Calculated properties

- GaRuSr2 (#160): HSE06 DOS within ~0.2 eV of EF 0.601 states/eV per atom, average Fermi velocity 4.994 10⁵ m/s
- InRh2Fe (#123), under 12 GPa pressure: r2SCAN+SOC DOS within ~0.2 eV of EF 0.596 states/eV per atom, max. atomic spin moment ms 3.364 μB, max. abs. orbital moment on a single atom 0.040 μB
- MoTaNb2 (#12), in the Nb2WMo lattice: r2SCAN DOS within ~0.2 eV of EF 1.098 states/eV per atom, average Fermi velocity 5.538 10⁵ m/s, ħω_p (directional average) 8.412 eV, orientationally averaged ρλ figure of merit 4.904 10⁻¹⁶ Ω m²
- rock-salt InSe (Fm-3m), +0.75% biaxial strain in the (001) plane: vdW-DF3-opt2 DOS within ~0.2 eV of EF 0.508 states/eV per atom, average Fermi velocity 8.193 10⁵ m/s
- AuFe4Nb (#216): PBEsol DOS within ~0.2 eV of EF 0.556 states/eV per atom, spin polarization P close to the Fermi level -2.65 %, Voigt–Reuss–Hill shear modulus 116.4 GPa, Young's modulus E in the Hill approximation 299.2 GPa, single-crystal elastic constant C11 370.2 GPa, single-crystal elastic constant C12 162.7 GPa
- WNi3 (I4/mmm): AM05 DOS within ~0.2 eV of EF 0.676 states/eV per atom, average Fermi velocity 3.134 10⁵ m/s
- PtNbHfS6 (#156): HSE06 DOS within ~0.2 eV of EF 0.215 states/eV per atom
- Ru2CO (#141): AM05+U DOS within ~0.2 eV of EF 0.972 states/eV per atom
- MoV4C4 (#87): HSE06 DOS within ~0.2 eV of EF 0.350 states/eV per atom, Voigt–Reuss–Hill shear modulus 183.8 GPa, Young's modulus E in the Hill approximation 447.1 GPa, single-crystal elastic constant C11 471.2 GPa, single-crystal elastic constant C12 91.16 GPa, single-crystal elastic constant C13 161.4 GPa
- Ni8Sn (I4/mmm): AM05 DOS within ~0.2 eV of EF 1.489 states/eV per atom, spin polarization P close to the Fermi level -55.14 %, max. atomic spin moment ms 0.376 μB
- RhNaF6 (#148), -2.4% (0001) biaxial strain: PBEsol DOS within ~0.2 eV of EF 0.902 states/eV per atom, spin polarization P close to the Fermi level -100 %, max. atomic spin moment ms 1.031 μB, E_strained − E_unstrained 0.221 meV/atom, mean in-plane stress σ∥ (positive = tensile) -0.182 GPa
- IrW (#65): HSE06 DOS within ~0.2 eV of EF 0.572 states/eV per atom, average Fermi velocity 4.709 10⁵ m/s
- LaCu2GeSi (I4mm): vdW-DF3-opt2 DOS within ~0.2 eV of EF 0.282 states/eV per atom
- TaVWRu (P4mm): mBEEF DOS within ~0.2 eV of EF 0.404 states/eV per atom, average Fermi velocity 3.637 10⁵ m/s
- AuAgS2 (#12), +2% strain along the [100] axis, no transverse cell relaxation: rVV10 DOS within ~0.2 eV of EF 0.100 states/eV per atom, E_strained − E_unstrained 1.097 meV/atom, σ_uniaxial (tensile > 0) 0.803 GPa
- Sr2Pt2Al (Immm), on the lattice of Sr2Pt2Sn: PBEsol DOS within ~0.2 eV of EF 0.465 states/eV per atom, ħω_p (directional average) 4.100 eV, orientationally averaged ρλ figure of merit 18.89 10⁻¹⁶ Ω m²
- W2Ti2C3 (#12): HISS DOS within ~0.2 eV of EF 0.247 states/eV per atom
- Ni6SiGa (P4/mmm): WC DOS within ~0.2 eV of EF 0.908 states/eV per atom, spin polarization P close to the Fermi level -27.55 %, max. atomic spin moment ms 0.165 μB
- GaPtLaMg2 (#107): mBEEF DOS within ~0.2 eV of EF 0.588 states/eV per atom
- Hf3Si2 (#127), +0.5% (001) biaxial strain: r2SCAN DOS within ~0.2 eV of EF 0.645 states/eV per atom, E_strained − E_unstrained 0.836 meV/atom, mean in-plane stress σ∥ (positive = tensile) 1.353 GPa
- TiTaNb2 (F-43m), on the lattice of TiTaW2: LDA DOS within ~0.2 eV of EF 1.598 states/eV per atom, average Fermi velocity 4.584 10⁵ m/s
- SnAgMg6 (#123): optB88-vdW (remark: doubtful) DOS within ~0.2 eV of EF 0.360 states/eV per atom
- RuP (Cmcm): rev-vdW-DF2 DOS within ~0.2 eV of EF 0.517 states/eV per atom, average Fermi velocity 5.264 10⁵ m/s
- MgPt2Al (I4/mmm), on the lattice of MgPt2In: r2SCAN+SOC DOS within ~0.2 eV of EF 0.231 states/eV per atom, average Fermi velocity 10.34 10⁵ m/s
- LiAu3 (#221), in the Au3Cu lattice: r2SCAN DOS within ~0.2 eV of EF 0.312 states/eV per atom, average Fermi velocity 7.912 10⁵ m/s, ħω_p (directional average) 6.632 eV, orientationally averaged ρλ figure of merit 11.83 10⁻¹⁶ Ω m²
- yuanjiangite (SnAu), +2.4% (0001) biaxial strain: r2SCAN+D3(BJ) DOS within ~0.2 eV of EF 0.318 states/eV per atom, average Fermi velocity 12.00 10⁵ m/s, mean in-plane stress σ∥ (positive = tensile) 3.825 GPa
- CaCu4In (F-43m): PBEsol DOS within ~0.2 eV of EF 0.468 states/eV per atom, Voigt–Reuss–Hill shear modulus 43.96 GPa, Young's modulus E in the Hill approximation 114.9 GPa, single-crystal elastic constant C11 143.8 GPa, single-crystal elastic constant C12 76.66 GPa, single-crystal elastic constant C44 52.64 GPa
- Ni2PdVGe2 (#99), under 5 GPa pressure: LDA DOS within ~0.2 eV of EF 0.894 states/eV per atom
- NbO-type tungsten mononitride: PBEsol DOS within ~0.2 eV of EF 0.288 states/eV per atom, ħω_p (directional average) 5.627 eV, orientationally averaged ρλ figure of merit 10.79 10⁻¹⁶ Ω m²
- Au2AgIn2Sn (P-4m2): r2SCAN+SOC DOS within ~0.2 eV of EF 0.346 states/eV per atom
- ZnNiRhCa2 (#44), under 3 GPa pressure: r2SCAN DOS within ~0.2 eV of EF 0.406 states/eV per atom
- antiperovskite ZnNi3C, +1.6% biaxial strain parallel to (001), zero out-of-plane strain: r2SCAN-L DOS within ~0.2 eV of EF 0.972 states/eV per atom, E_strained − E_unstrained 7.748 meV/atom, mean in-plane stress σ∥ (positive = tensile) 7.019 GPa